formula	system	functional	magnetic moment per atom [μB/atom]
WTa	(010)-oriented film, ~12 Å slab cut parallel to {110} of the cubic parent structure, with Ti occupying the outermost Ta sites	DFT (LDA)	0.00